According to r²SCAN+rVV10, NiAs2S4 (Pbam) has a formation energy from the elements of -0.2 eV per atom.
At the HSE06+D3 level, ScHfC<sub>2</sub>N<sub>5</sub> (#2) shows a mean atomic volume of 10 Å3/atom.
At the GGA-PBEsol level, the NbVMn<sub>4</sub>(331) surface (#216) (spin-paired calculation) shows a surface energy γ of 3.4 J/m2.
At the r²SCAN level, the FeThN<sub>2</sub>(001) surface (#123) shows a WF of 1.8 eV.
At the r²SCAN level, Sr<sub>3</sub>NiZn<sub>2</sub>Sb<sub>4</sub> (#2) shows a formation energy from the elements of -0.8 eV per atom.
According to r²SCAN+rVV10, ZrMo<sub>2</sub>O<sub>7</sub> (#4) has a calculated density of 5.57 g/cc, a signed distance to the hull of all other phases (positive above) of 44 meV per atom, an atomization energy per atom of 6.38 eV per atom and a N(E<sub>F</sub>) of 0.08 per eV per atom.
According to PBEsol+DMFT at 600 K with a fixed double counting, paramagnetic, NbFeGe (#129) (double counting: fixed, bands: pbesol, kelvin: 600) has a paramagnetic DMFT band gap of 0.0 eV, a largest long-lived local moment along one axis in paramagnetic DMFT of 1.74 μ_B and a largest unscreened (instantaneous) local moment along one axis within DMFT of 2.29 μ_B.
According to r²SCAN, SrRu<sub>2</sub>Te<sub>5</sub> (#14) has a calculated density of 7.12 g/cc, a signed distance to the hull of all other phases (positive above) of 53 meV per atom and an atomization energy per atom of 3.97 eV per atom.
At the r²SCAN+U level, CaFeO<sub>2</sub> (#12) shows a calculated density of 4.47 g/cc and a signed distance to the hull of all other phases (positive above) of 46 meV per atom.
According to PBEsol+DMFT at 600 K, paramagnetic, MnTh<sub>2</sub>N<sub>3</sub> (#71) has an instantaneous on-site magnetic moment m<sub>inst</sub> (DMFT) of 3.09 μ_B, a long-lived local magnetic moment (DMFT) of 2.73 μ_B and a paramagnetic DMFT band gap of 0.0 eV.
At the r²SCAN level, Co2Si (I4/mcm) shows a net spin moment of 0.0 μB/atom.
At the HSE level, NaBaAlWO<sub>6</sub> (#129) shows a calculated lowest direct bandgap of 4.06 eV.
As measured, Fe3O4 (inverse spinel, Fd-3m) has a saturation moment per atom of 0.586 μB (low temperature). According to r²SCAN, Fe<sub>3</sub>O<sub>4</sub> (#166) has a net spin moment of 0.6 μB/atom.
In experiments on ZnCr2O4 (Fd-3m), the density is 5.3 g/cm³ (cubic, 288 K). According to r²SCAN+U, zincochromite (ZnCr<sub>2</sub>O<sub>4</sub>) has a calculated density of 5.36 g/cc and a signed distance to the hull of all other phases (positive above) of -66 meV per atom.
At the r²SCAN level, CrGe<sub>2</sub>O<sub>6</sub> (#43) shows a calculated E<sub>gap</sub> of 0.3 eV.
At the r²SCAN+U+rVV10 level, AuCrF<sub>7</sub> (#2) shows a calculated density of 5.33 g/cc and a signed distance to the hull of all other phases (positive above) of 27 meV per atom.
According to r²SCAN, Tb<sub>3</sub>Cr<sub>3</sub>Ge<sub>2</sub>Te<sub>2</sub> (#99) (remark: 4f moments left out; the magnetic order is undecided) has a maximum on-site magnetic moment of 3.82 μ_B, a saturation magnetic polarisation J<sub>s</sub> of 0.21 T, a spin polarization ratio at the Fermi energy (absolute value) of 20 % and an energy of the lowest non-ferromagnetic order relative to the ferromagnetic state of -319.8 meV per magnetic atom.
At the r²SCAN+rVV10 level, CrPoI (#216) shows an elastic shear modulus of 15 GPa and a tensile modulus of 37 GPa.
According to r²SCAN+U, LiCrO<sub>2</sub> (#15) has a calculated density of 4.42 g/cc and a signed distance to the hull of all other phases (positive above) of 47 meV per atom.
At the r²SCAN level, PdRu2O4 (Pmn21) shows a calculated density of 7.83 g/cc, a signed distance to the hull of all other phases (positive above) of 52 meV per atom, an atomization energy per atom of 4.98 eV per atom and a N(E<sub>F</sub>) of 0.51 per eV per atom.
At the r²SCAN+U level, Sr3Ti2TcO9 (P-3m1) shows a maximum on-site magnetic moment of 1.54 μ_B, a saturation magnetic polarisation J<sub>s</sub> of 0.00 T and an energy of the lowest non-ferromagnetic order relative to the ferromagnetic state of -75 meV per magnetic atom.
According to r²SCAN+rVV10, Mn<sub>2</sub>Sc<sub>2</sub>S<sub>5</sub> (#12) has a calculated density of 3.42 g/cc and an atomization energy per atom of 5.12 eV per atom.
According to r²SCAN, Sr<sub>2</sub>LaScO<sub>5</sub> (#14) has a calculated density of 4.96 g/cc, a signed distance to the hull of all other phases (positive above) of 120 meV per atom and an atomization energy per atom of 6.19 eV per atom.
According to GGA-PBEsol, the LaTh<sub>3</sub>Cr<sub>8</sub>Si<sub>8</sub>(001) surface (#123) has a surface energy γ of 1.9 J/m2.